Calculated properties

compound  system  functional  remark  result
amorphous Si3N4 functionalized with NH2 (4.3/nm²) and NH (4.3/nm²)  etch step (*N)3Si(OH) + H2O(g) + H2O(g) → (*N)2Si(OH)2 + *NH + H2O(g) (H2O breaking the Si-N back bond, with a second H2O as the proton's relay), cleavage of the 1.78 Å bond of the Si initially coordinated by O at 1.65 Å and N at 1.73, 1.78 and 1.79 Å, cell area 1.16 nm²  transition-state theory on RPBE//r²SCAN+rVV10  r2SCAN+rVV10 missed its lab check on barriers; a higher saddle may lie on the way; its edge-sharing tetrahedra may be unusually reactive; one patch of a glass that a learned potential made; one site of one small amorphous model; the surface is metastable, as it has a lower form  log10 of the elementary-step rate constant in s⁻¹ from the adsorbed state at T = 25 °C -18.7; log10 of the elementary-step rate constant in s⁻¹ from the adsorbed state at T = 250 °C -5.8; log10 of the elementary-step rate constant in s⁻¹ from the adsorbed state at T = 600 °C 1.0
α-cristobalite SiO2(101) with 4.9 single Si-OH groups per nm²  reaction O-AlMe(OiPr)* + OH → O-Al(OH)(OiPr)* + Me (ligand's substitution by a radical; following O-H* + AlMe2(OiPr) → O-AlMe(OiPr)* + CH4; the grafted Al is bonded to one O and one OH of the surface), 1.63 nm² surface cell  transition-state theory on HSE06-D3(BJ)//r²SCAN+rVV10  not checked against measurements; a barrierless path may exist; an electron probably moves on adsorption; the saddle may be that of another motion; the surface has already gained unpaired spins  log10 k_ads→TS (k in s⁻¹) at 100 °C 7.1; log10 k_ads→TS (k in s⁻¹) at 200 °C 8.2; log10 k_ads→TS (k in s⁻¹) at 300 °C 9.0; log10 k_ads→TS (k in s⁻¹) at 400 °C 9.6
Si(100)-2×1 slab with one OH on every dimer atom on one side of the row and one H on every dimer atom on the other  reaction O-H* + AlMe2(OiPr) → O-AlMe(OiPr)* + CH4 (first ligand exchange), 1.18 nm² supercell  transition-state theory on r²SCAN+rVV10  this method missed its lab check on barriers  log10 surface reaction rate constant (s⁻¹, from the adsorbed state, 100 °C) 3.6; log10 surface reaction rate constant (s⁻¹, from the adsorbed state, 200 °C) 5.4; log10 surface reaction rate constant (s⁻¹, from the adsorbed state, 300 °C) 6.7; log10 surface reaction rate constant (s⁻¹, from the adsorbed state, 400 °C) 7.5
dimerized Si0.5Ge0.5(100)-(2×1) with all dimer atoms singly capped by hydrogen  etch step (*Ge)(*Si)(*SiH)GeF + HF(g) + H2O(g) → (*Ge)(*Si)GeF2 + *SiH2 + H2O(g) (HF breaking the Ge-Si dimer bond, with H2O as the proton's relay), initial d(Ge–F) = 1.77 Å, d(Ge–Si) = 2.40 and 2.46 Å, d(Ge–Ge) = 2.44 Å at the reacting Ge, cleaved bond 2.46 Å, cell area 1.22 nm²  transition-state theory on RPBE//r²SCAN+rVV10  r2SCAN+rVV10 missed its lab check on barriers; one random arrangement of the alloy  log10 of the elementary-step rate constant in s⁻¹ from the adsorbed state at T = 25 °C -16.0; log10 of the elementary-step rate constant in s⁻¹ from the adsorbed state at T = 250 °C -4.0; log10 of the elementary-step rate constant in s⁻¹ from the adsorbed state at T = 600 °C 2.4